Calculated properties

We ran r²SCAN on ThNp3O8 (Pm-3m) and found that its maximum on-site magnetic moment is 2.69 μ_B, its volume magnetization μ0M is 0.64 T and its energy change from FM to the most stable non-FM ordering is 5 meV per magnetic atom.

When Cr₂KTe₄ (Pmmn, orthorhombic) is calculated with r2SCAN+rVV10 (remark: the magnetic order is undecided), the maximum on-site magnetic moment is 3.06 μ_B, the volume magnetization μ0M is 0.29 T, the Fermi-level spin polarization magnitude is 42 % and the energy change from FM to the most stable non-FM ordering is 0.0 meV per magnetic atom.

We ran r²SCAN on Zr3Ga (Pm-3n) (remark: the magnetic order is undecided) and found that its maximum on-site magnetic moment is 0.04 μ_B, its volume magnetization μ0M is 0.04 T and its Fermi-level spin polarization magnitude is 34 %.

We ran r²SCAN on Ca3ZnC (Pm-3m) and found that its maximum on-site magnetic moment is 0.27 μ_B, its volume magnetization μ0M is 0.13 T and its Fermi-level spin polarization magnitude is 4 %.

We ran r2SCAN+U+rVV10 on Al7Cr3Te14 (P-3) (remark: the magnetic order is undecided) and found that its maximum on-site magnetic moment is 3.67 μ_B, its volume magnetization μ0M is 0.18 T, its Fermi-level spin polarization magnitude is 100 % and its energy change from FM to the most stable non-FM ordering is 0.0 meV per magnetic atom.

We ran r²SCAN on AlFe₃Nb₂ (P6₃/mmc, hexagonal) and found that its maximum on-site magnetic moment is 2.29 μ_B, its volume magnetization μ0M is 0.00 T, its Fermi-level spin polarization magnitude is 0.00 % and its energy change from FM to the most stable non-FM ordering is -31 meV per magnetic atom.

We ran r2SCAN+rVV10 on MnMg₂N₂ (C2/m, monoclinic) and found that its maximum on-site magnetic moment is 3.12 μ_B, its volume magnetization μ0M is 0.00 T and its energy change from FM to the most stable non-FM ordering is -152 meV per magnetic atom.

When CrC (Fm3̄m, cubic) is calculated with r²SCAN, the maximum on-site magnetic moment is 1.92 μ_B, the volume magnetization μ0M is 1.24 T, the Fermi-level spin polarization magnitude is 71 % and the energy change from FM to the most stable non-FM ordering is 42 meV per magnetic atom.

We ran r²SCAN on IrBiO₄ (P2₁/c, monoclinic) (remark: the magnetic order is undecided) and found that its maximum on-site magnetic moment is 0.39 μ_B, its volume magnetization μ0M is 0.00 T, its Fermi-level spin polarization magnitude is 0.00 % and its energy change from FM to the most stable non-FM ordering is -3 meV per magnetic atom.

When Sc8Ti13C19 (P3) is calculated with r²SCAN (remark: the magnetic order is undecided), the maximum on-site magnetic moment is 0.03 μ_B, the volume magnetization μ0M is 0.02 T and the Fermi-level spin polarization magnitude is 7 %.

When VLiSiO₄ (Pnma, orthorhombic) is calculated with HSE (remark: the magnetic order is undecided), the maximum on-site magnetic moment is 1.56 μ_B, the volume magnetization μ0M is 0.34 T and the energy change from FM to the most stable non-FM ordering is 0.0 meV per magnetic atom.

When La₃SbN (Pnma, orthorhombic) is calculated with r²SCAN (remark: the magnetic order is undecided), the maximum on-site magnetic moment is 0.15 μ_B, the volume magnetization μ0M is 0.04 T and the Fermi-level spin polarization magnitude is 15 %.